amorphous In-Ga-Zn oxide (In:Ga:Zn = 4:2:3), In atom (bonded to 6 O; to 5 O without the defect; 2.81 Å from the defect) at interstitial H (charge -1; as a hydroxyl; nearest metals Zn at 2.7 Å, Ga at 2.7 Å, Zn at 2.7 Å, In at 2.8 Å and In at 3.0 Å) | LAK on r2SCAN geometries (remark: such values missed their lab check, which had only other elements; a learned potential made the glass; metals trap two of the electrons, and in HSE06 such forms are almost never as stable as charge +1; includes a lasting rearrangement of the glass; the sign means little, as η is near 1) | C_Q(¹¹⁵In): -133 MHz
quartz (SiO2) (P3221), silicon–oxygen divacancy (v_Si–v_O), net spin 1 μB at charge -1 and 0 μB at charge -2 | r2SCAN (remark: it has rearranged away from the named sites; this method missed its lab check) | (1−/2−) level relative to the valence band maximum: 3.05 eV | (1−/2−) level's depth below the conduction band minimum: 3.56 eV
bare Ru(0001) slab, inhibitor layer of chlorotrimethylsilane (bound by SiMe3Cl → SiC3H8Cl* + ½ H2), 1.57 nm² cell | r2SCAN+rVV10 (remark: this method missed its lab check on layers' densities and losses; a denser layer of further products may form; a molecule has in effect broken; another form might fill its gaps) | reaction energy per added molecule from 0.6 to 1.9 per nm²: -1.36 eV
gas-phase EI fragmentation pathway IrF5 + e⁻ → IrF4 + F⁺ + 2e⁻ | B2GP-PLYP-D3(BJ)//ωB97X-D3(BJ) (remark: not checked against measurements; includes a large, rough spin-orbit shift) | thermodynamic threshold energy at 0 K: 19.29 eV
L10 PdZn (P4/mmm) | r2SCAN + spin-orbit coupling + Boltzmann transport (remark: the same calculation in r2SCAN missed its lab check) | ρ_a(673 K), phonon-limited: 11.7 uOhm cm | c-axis phonon-limited resistivity at 673 K: 6.23 uOhm cm | ρ_ph,avg at 673 K (average over directions): 9.04 uOhm cm
Ta (Im-3m), Cl_i diffusion, at the highest saddle for diffusion in three dimensions, Cl next to 8 Ta | r2SCAN | minimum Cl-Ta distance: 2.29 Å | separation of the chlorine atom from the closest ideal Cl-neighboring tantalum lattice site: 1.85 Å | Cl hop length: 1.65 Å
adsorbate-free InP(001) in the 2×4 mixed-dimer structure, reaction CBr4(g) → CBr3* + Br* (dissociative adsorption; CBr3 goes to the In atom and Br to the P atom) at the two atoms of one dimer (bare In and bare P), 2.77 nm² cell | ωB97M-V//r2SCAN+rVV10 (remark: r2SCAN+rVV10 missed its lab check on barriers) | activation energy from the adsorbed state: 0.99 eV | transition-state energy relative to the separated reactants: 0.48 eV | activation energy for the back reaction: 1.91 eV
an O vacancy in amorphous Ga-Zn oxide (Ga:Zn = 5:1), 174-atom sample no. 8, Fermi level at the conduction band minimum, against ½O2 | HISS (remark: a learned potential made the glass; not checked against measurements) | formation energy of the most stable site plus percolation barrier for migration, charge +2: 6.22 eV
amorphous Ta2O5 with 4.7 OH/nm², reaction O-H* + MoO2Cl2 → O-MoO2Cl* + HCl at a full inhibitor layer of aniline (bound by aniline + OH* → C6H6N* + H2O; 3.9 per nm²), less one molecule per cell,, 1.27 nm² cell | r2SCAN+rVV10 (remark: not checked against measurements; one patch of a glass that a learned potential made; the slab has a lower form) | transition-state energy relative to the separated reactants: 0.00 eV | activation barrier from the adsorbed state: 0.66 eV | transition-state destabilization by the inhibitor (positive if raised), inhibited minus uninhibited surface at their respective best sites: 1.25 eV | reaction energy with the products still adsorbed, referenced to the separated reactants: -0.57 eV | ΔE_rxn (separated reactants → separated products): -0.24 eV
Cu(111) (clean surface), C atom (bonded to 3 H and Al; one of 2 alike) of intact adsorbed AlMe3, coverage 1.14 per nm² | PBEsol ΔSCF on r2SCAN+rVV10 geometries (remark: not checked against measurements) | ΔE_B(C 1s) relative to C bound to 3 H and Al in gaseous Me3Al, after adding the work function Φ of the adsorbate-free surface: -1.69 eV
thermal ALD of CuAl2 on Al-terminated θ-CuAl2(001) from [Cu(Me-amd)]2, then AlI3, then H2, doses: 10 Pa for 2 s then 100 Pa for 10 s then 100 Pa for 10 s, with 5 s purges, Me-amd: N,N'-dimethylacetamidinate | a mean-field microkinetic model on optB88-vdW//rev-vdW-DF2 (worse than guessing on published processes) (remark: this model missed its lab check; growth from the precursor alone may be false; the precursor already loosens a ligand as it lands; the model has no sink for the precursor's carbon, so any that stays limits growth; saturation is unsure, as dense layers rebuild the surface; no growth of CuAl2, with solid C favoured; that may be false, as this functional puts deposition too far uphill; the cycles swing, perhaps falsely, and their mean is taken) | net Al atom uptake per ALD cycle at 200 °C: -0.045 atoms/nm² | net Cu atom uptake per ALD cycle at 200 °C: -0.0083 atoms/nm²
amorphous InGaZnO4 (cooled at 270 K/ps), O atom (bonded to 1 Ga and 2 Zn; 3.54 Å from the defect) at an O vacancy (charge 0; the missing O was bonded to 2 In and 1 Ga; nearest metals In at 1.7 Å, In at 1.8 Å, Ga at 2.4 Å, Ga at 3.5 Å and In at 3.7 Å) | LAK on r2SCAN geometries (remark: such values missed their lab check; a learned potential made the glass; includes a lasting rearrangement of the glass) | ¹⁷O QCC (C_Q): 5.13 MHz
clean Si(001) 2×1, reaction SiHCl3(g) → SiCl3* + H* (dissociative adsorption) at neighbouring atoms of two dimers in one row (bare Ge and bare Ge), 2.36 nm² cell | rev-vdW-DF2//r2SCAN+rVV10 (remark: not checked against measurements; a state with two lone dangling bonds may have a lower, spin-polarized form) | reaction energy relative to the separated reactants: -1.29 eV
splitting of the silicon–hydrogen bond of Si(GeH3)2(SiH3)–H (a cluster mimicking SiGe) by HF dissolved in water, 3 further explicit waters, etchant at 1 mol/L, associative path | ωB97M-V/C-PCM//B3LYP-D4 (remark: this method missed its lab check) | Gibbs energy change ΔG for forming the prereaction complex from the separated reactants at 25 °C: 43.1 kJ/mol | ΔG(INT) vs. separated reactants (adduct, 25 °C): 100.6 kJ/mol | ΔG_TS2 (Si-H breaking + H transfer, T = 25 °C, relative to the free reactants): 101.6 kJ/mol | ΔG of the product complex vs. separated reactants (25 °C): -24.0 kJ/mol
dimerized Ge(100) (2×1) with a single Cl chemisorbed on every dimer atom, recoil ejection of Cl from the surface, kick along the outward normal to the Cl atom, which has 1 Cl-Ge bond to the surface and is outermost, 1.28 nm² cell at 0 K | r2SCAN | pre-kick Cl-Ge surface-attachment bond length: 2.16 Å | Bader effective charge of the struck chlorine atom before momentum transfer: -0.49 e
gas-phase dissociative ionization e⁻ + AlHPh → AlH + Ph⁺ + 2 e⁻ | r2SCAN-D4//ωB97X-D3(BJ) (remark: not checked against measurements) | thermodynamic threshold energy at 0 K: 10.75 eV
interstitial F at the coincidence interface of tetragonal WSi2(110) with N-terminated TiN(111), one solute atom per 0.71 nm², matched at 4:9 surface cells, rotated by 0.2°, TiN strained by 1.2% and 0.4% | PBEsol (remark: not checked against measurements; an idealized interface, with no sites tried inside the TiN) | minimum segregation energy over all sites, referenced to an interstitial site in bulk WSi2 (negative = attractive): -5.76 eV
(111)Si/Si3N4 structure, Si atom (bonded to 4 N at 1.62 to 1.88 Å; 5.7 Å into the amorphous Si3N4 from the interface) in a stack | PBEsol ΔSCF on HSE06 geometries (remark: atoms' shifts narrowly missed their lab check; one small model of the interface; the frozen core made Si's shifts 12% too large in test molecules; includes this model's interface dipole) | Si 2p core-electron binding energy shift (ΔCEBE), with the average inside the silicon set to zero: 2.69 eV | initial-state Si 2p CLS (vs. Si interior average): 1.34 eV | Si 2p binding-energy shift due to final-state effects (reference: average line inside the silicon): 1.35 eV
free pair of neutral neon and barium atoms, lowest electronic state found, spin-unrestricted | scalar-relativistic r2SCAN (remark: the basis may hold a barely bound electron too tightly) | mean-square total spin ⟨S²⟩ at a distance of 0.35 Å: 0.01
beryllium- and tantalum-doped TiO2 anatase (1 Be and 2 Ta in place of titanium in 8 formula units), lowest arrangement found, stress-free, space group P1, the ideal anatase cell's axes a ≤ b | r2SCAN+rVV10 (remark: not checked against measurements; includes local shifts around the defects) | mean Ti polar displacement along the a axis: 0.014 Å | average b-axis polar displacement of titanium atoms: 0.028 Å | polar displacement parallel to c averaged over titanium sites: 0.015 Å
manganese at the coincidence-lattice interface of copper (111) with the titanium-terminated (111) face of TiN, most stable site, one solute atom per 0.66 nm², matched at 4:3 surface cells, rotated by 30°, TiN strained by -2.4% and -2.4% | r2SCAN (remark: an idealized interface, with no sites tried inside the TiN) | smallest Mn-Cu spacing around the Mn solute: 2.53 Å | Mn solute charge from Bader analysis: 0.69 e | magnetic moment of the Mn solute (Hirshfeld): 3.84 μ_B | site volume of the Mn solute from Voronoi tessellation: 11.9 Å^3
aqueous cleavage of the Hf-N bond of Hf(NH2)3-NHHf(NH2)3 (a cluster model of a nitrogen-rich nitride of Hf) by HF, 3 further explicit waters, etchant at 1 mol/L, a path on which the metal first binds the new group | LC-ωPBE-D3(BJ)/SMD//B3LYP-D4 (remark: this method missed its lab check; the change with temperature is unreliable; the metal has fewer neighbors than in many solids, so may react far more easily than its film; the metal may hold too few waters; ωB97M-V's barriers on metals are below measured ones; forms with a further bridge, which can be much lower, were left out) | log10 k (Eyring, per bond, k in s⁻¹, 80 °C, 1 M etchant): 4.9
surface-hydroxylated α-Al2O3(0001) with bridge-bonded OH at an areal density of 15.3 nm⁻², band of the antisymmetric C-H stretch of CH3 bonded to O (5 modes per cell) at the reacting site after the step O-H* + Hf(OMe)4 → O-Hf(OMe)3* + MeOH, 1.4 nm² cell | PBEsol (remark: the product may have lower forms) | mean bond length ⟨r⟩ of the stretching bonds: 1.109 Å
ClF3 adsorbed on Si(100)-(2×1), with one Cl on each dimer atom, coverage 0.85 per nm², reacted: split into Cl (on Si) and 3 × F (on Si), 3 Cl-F bonds opened | rev-vdW-DF2//r2SCAN+rVV10 (remark: not checked against measurements; other products may be lower) | ΔE_ads, reactive, from the gas phase (exothermic < 0): -9.72 eV